With ωB97M-V//r2SCAN+rVV10, we obtain for the etch reaction GaF3(s) + HBr(g) → GaF2Br(g) + HF(g) of bulk GaF3 [R-3c] (remark: only r2SCAN+rVV10 has a lab check's verdict) an overall reaction energy per atom removed of 2.18 eV.
With PBEsol on r2SCAN geometries, we obtain for silicon replacing hafnium in hafnium(IV) carbide [Fm-3m] (remark: not checked against measurements) a solution energy (against bulk Si and bulk Hf) of 5.40 eV.
Calculations on a pair made of phosphorus replacing silicon and aluminum replacing silicon in zircon-type ZrSiO4 (charge 0, atom: P with 4 O at 1.54 Å, part of the defect) with PBEsol ΔSCF on r2SCAN geometries (remark: such values missed their lab check, which had only other elements) yield a core-level P 2p binding-energy shift (relative to P on Si's site at charge +1) of -0.26 eV.
Calculations on a pair made of a vacancy on the gallium sublattice and silicon replacing arsenic in zinc-blende gallium monoarsenide (spin magnetic moments of 0 and 1 μB in charge states 0 and -1, respectively) with DD-r2SCAN (remark: it has rearranged away from the named sites; the same atoms are lower as another defect; one charge is never the lowest (negative U); from an extrapolated curve; such values missed their lab check) yield a relaxation energy (charge 0, from the geometry of charge -1) of 0.54 eV.
Calculations on a pair made of tungsten replacing hafnium and fluorine replacing oxygen in ordered Hf0.5Zr0.5O2 [Pc] (polar orthorhombic phase, Hf and Zr in alternate (001) planes, charge -1, spin 1, on the O site with 2 Hf and 1 Zr at a mean 2.11 Å, about C1 symmetry, nucleus: Zr with 7 O at 2.04 to 2.28 Å, 3.39 Å from the atom with the most spin) with PBEsol on HSE06 geometries (remark: hardly checked against measurements for such a metal; the isotropic part is numerically unsure by about 3 MHz; the isotropic part lacks core polarization) yield an isotropic ⁹¹Zr hyperfine coupling a of -10.9 MHz.
With PBEsol at r2SCAN's lattice, we obtain for a pair made of an interstitial nitrogen atom and nitrogen replacing carbon in 4H-carborundum (4H polytype, charge +1, Cs symmetry, local vibrational mode: the 3rd highest of 5, mostly of atoms other than the defect's N and N) a harmonic wavenumber of 1007 cm-1.
Calculations on NF3 adsorbed on bare GaN(10-10) (coverage 1.01 per nm², intact) with rev-vdW-DF2//r2SCAN+rVV10 (remark: not checked against measurements; at best metastable, as a reacted form is lower in r2SCAN+rVV10) yield an adsorption energy (negative if bound) of -0.26 eV.
With PBE0-D3(BJ) on r2SCAN+rVV10 geometries, we obtain for the reaction Si-N + H2 → Si-H + H-N of one molecule with one Si-N bond in amorphous Si46N32C26H28 (SiCN:H, [H] = 21 at.%) (at the bond site of the lowest-energy saddle point identified) (remark: barely checked against measurements; the glass is a bond-switching model; this glass's gap and easiest reactions may be those of defects; probably about 0.2 eV too low, to judge by coupled cluster on molecules) an activation barrier (from the molecule's lowest state beside the bond) of 0.69 eV.
Calculations on a pair made of lanthanum replacing hafnium and lanthanum replacing hafnium in o-hafnium(IV) oxide [Pca2_1] (spin-1/2 center with charge -1 and roughly C1 symmetry) with r2SCAN on HSE06 geometries (remark: this charge is never the stable one; the defect's images may have set the spin's place; the electron may be partly the host's own) yield a net spin on all the Hf atoms of -0.04 electrons, a net spin on all the La atoms of 0.01 electrons and a net spin on all the O atoms of 1.03 electrons.
Calculations on an As vacancy near the interface of Al2O3 on an As-terminated GaAs(001) surface (9.4 Å into the GaAs from interface 1, the upper As-terminated (001) face of GaAs against Al2O3, at a site bonded to 4 Ga) with HSE (remark: one site in one model; a metastable level; this method missed its lab check) yield a transition level above valence band of GaAs (+3/+2) of 0.12 eV, a transition level below conduction band of GaAs (+3/+2) of 1.13 eV, a transition level above valence band of amorphous Al2O3 (+3/+2) of 4.04 eV, a transition level below conduction band of amorphous Al2O3 (+3/+2) of 1.40 eV, a transition level above valence band of GaAs (+1/0) of 0.76 eV and a transition level below conduction band of GaAs (+1/0) of 0.49 eV.
With HSE06 on r2SCAN geometries, we obtain for the nearest metal to an H on metal at an O vacancy holding two H (charge +2) in amorphous InZnO_x (In/Zn = 1/5) (remark: such values missed their lab check; a learned potential made the glass; some sites include a lasting rearrangement of the glass) a size of the quadrupole coupling C_Q of ⁶⁷Zn (mean over 5 sites where that is Zn) of 13.8 MHz, a size of the quadrupole coupling C_Q of ⁶⁷Zn (lowest of 5 sites where that is Zn) of 6.7 MHz, a size of the quadrupole coupling C_Q of ⁶⁷Zn (highest of 5 sites where that is Zn) of 22.9 MHz and a scatter (1σ) of the size of the quadrupole coupling C_Q of ⁶⁷Zn (over 5 sites where that is Zn) of 6.0 MHz.
Calculations on an O atom (bonded to 2 In and 1 Ga; to 3 In and 1 Ga without the defect; 3.18 Å from the defect) at interstitial H (charge -1; as a hydroxyl; nearest metals Ga at 2.3 Å, Ga at 2.5 Å, Ga at 2.5 Å, Ga at 2.6 Å and In at 3.0 Å) in amorphous InGaO_x (In/Ga = 1/2) with HSE06 on r2SCAN geometries (remark: such values missed their lab check; a learned potential made the glass; metals trap two of the electrons, and in HSE06 such forms are almost never as stable as charge +1; includes a lasting rearrangement of the glass) yield a quadrupole coupling C_Q of ¹⁷O of 3.82 MHz.
Calculations on the reaction Ru(CH2CHCHCH2)(PhEt)* → Ru(CH2CHCHCH2)* + PhEt* on Ru(10-15) precovered with 5.9 CO per nm² (1.69 nm² cell, PhEt: ethylbenzene) with harmonic transition-state theory on RPBE//rev-vdW-DF2 (remark: any barrier to entering the layer is left out; the saddle is mainly another motion than the bond's breaking; may be too fast, as any rise to the separated fragments isn't counted) yield a log10 of the reaction probability per collision from the gas (300 °C, if the layer doesn't block it) of -7.9.
With optB88-vdW//rev-vdW-DF2, we obtain for *CH3CHCH → *CH2CHCH + *H on Mo5Si3(110) (Si-terminated) (remark: not checked against measurements) a reaction energy (each species adsorbed separately) of -0.01 eV.
With PBEsol on rescaled r2SCAN geometries, we obtain for one oxygen atom introduced into the amorphous Ti47N33O20 structure (averaged over supercells, no ZPE correction) (remark: not checked against measurements; the glass itself settled at a site, which makes this unsure; a cell of the glass isn't fully settled; the settled glass's own saddles weren't calculated, which makes the barrier unsure; a most stable site has a host atom moved to another place, and a lower one may have been missed; one hop may have a higher saddle; an unconverged hop may be higher; exchange with the host's own atoms wasn't searched, and may be easier; for H in metallic glasses such barriers are mostly above the measured ones; a learned potential made the glass) an activation energy of diffusion of 2.81 eV.
With r2SCAN molecular dynamics, we obtain for the recoil ejection of SiI from the surface of H-terminated Si(111) (initially one H per surface Si) with 0.9 H atoms per nm² replaced by I (SiI with 3 Si-Si bonds to the surface given 30.81 eV of translational energy straight out along the normal, its Si starting 2.49 Å under the highest atom, single run in a 1.15 nm² cell at 0 K) a gain in potential energy (at 63.31 fs) of 8.30 eV and a gain in potential energy (at 73 fs) of 9.12 eV.
With detailed balance with unit sticking on optB88-vdW//rev-vdW-DF2, we obtain for F adatom on Hf/N-terminated HfN(100) (remark: the same calculation in rev-vdW-DF2 missed its lab check on binding energies) a log10 of the desorption rate constant in s⁻¹ (200 °C) of -53.0, a log10 of the desorption rate constant in s⁻¹ (300 °C) of -41.2 and a log10 of the desorption rate constant in s⁻¹ (400 °C) of -33.0.
With GGA-PBEsol, we obtain for the band of the O-H stretch of weakly hydrogen-bonded OH bonded to Si (2 modes per cell) at the reacting site after the step O-MoCl4* + SiH4 → O-MoHCl3* + SiH3Cl (earlier: MoCl5 binds at O-H and loses Cl as HCl) on OH-terminated α-cristobalite SiO2(101) with 4.9 single Si-OH groups per nm² (1.6 nm² per periodic cell) (remark: the product may have lower forms) a mean length of the stretching bonds of 0.980 Å.
With binary-encounter-Bethe (BEB) theory on G0W0 levels//ωB97X-D3(BJ), we obtain for gaseous InCpMe2 (name: (cyclopentadienyl)dimethylindium) (remark: not checked against measurements) a total electron-impact ionization cross section at 10 eV of 0.879 Å², a total electron-impact ionization cross section at 12 eV of 2.10 Å², a total electron-impact ionization cross section at 15 eV of 4.78 Å², a total electron-impact ionization cross section at 20 eV of 9.94 Å², a total electron-impact ionization cross section at 30 eV of 17.2 Å² and a total electron-impact ionization cross section at 50 eV of 22.9 Å².
With harmonic transition-state theory on rev-vdW-DF2, we obtain for the reaction BH3* → BH2* + H* on Ir(111) precovered with 1.9 hfac per nm² (1.61 nm² cell, hfac: hexafluoroacetylacetonate) (remark: this method missed its lab check on clean surfaces' barriers; no saddle was found on the path) a log10 of the forward rate constant in s⁻¹ (200 °C) of 12.5, a log10 of the forward rate constant in s⁻¹ (300 °C) of 12.9, a log10 of the forward rate constant in s⁻¹ (400 °C) of 13.1 and a log10 of the backward rate constant in s⁻¹ (300 °C, per site at unit coverages) of 12.8.
Calculations on the reaction H* → H(g) (desorption of a radical) at a surface In atom at the trench's edge on otherwise clean InAs(001)-β2(2×4) (a neighbouring As bears nothing, 2.96 nm² cell) with r2SCAN+rVV10 yield a length of the In-H bond before it breaks of 1.73 Å.
Calculations on an O atom (bonded to 2 Ga; to 3 Ga without the defect; 1.52 Å from the defect) at interstitial H (charge +1; as a hydroxyl; nearest metals Ga at 2.3 Å, Ga at 2.3 Å, Ga at 2.5 Å, Ga at 2.5 Å and Ga at 3.1 Å) in Ga2O3 (amorphous) with r²SCAN (remark: not checked against measurements; a learned potential made the glass; without the cell's charged background, about 0.2 eV higher per unit of positive charge; with the core hole its sign may differ) yield an initial-state O 1s binding-energy shift (relative to its element's mean in the defect-free film) of -0.41 eV and an initial-state O 1s binding-energy shift (relative to the same atom without the defect) of 0.26 eV.
Calculations on Ni_In at the In core of the 90° Shockley partial dislocation in indium monophosphide [F-43m] (Burgers vector 1/6⟨112⟩, line along ⟨110⟩, glide plane (111), core structure: glide set, with the double-period reconstruction, one defect per 16.7 Å of line) with HSE06 on r2SCAN geometries (remark: the same calculation in r2SCAN missed its lab check in Si; includes the potential of a charged line, which depends on the cell) yield a binding energy to the dislocation (positive if they attract, Fermi level 64% of the way up the gap, charge +2 at the core and -1 in the bulk) of 0.73 eV.
Calculations on a short-circuited TiN(111)/HfO2(001)/TiN(111) capacitor with a polar Pca2_1 film and Ti-terminated electrodes (8 cation planes thick, rock-salt TiN strained to fit the film, abrupt single-domain model, polarization counted from cubic fluorite, with 1/2 O removed for each outermost cation at its top interface, polarized toward the top interface) with PBEsol with a finer k-mesh on r2SCAN+rVV10 geometries (remark: the same calculation in HSE06 missed its lab check; electrons in the film probably pin an interface's barrier) yield an electron barrier (interface that the polarization points away from) of 0.84 eV, an electron barrier (interface that the polarization points toward) of 0.35 eV, a hole barrier (interface that the polarization points away from) of 3.50 eV and a hole barrier (interface that the polarization points toward) of 3.99 eV.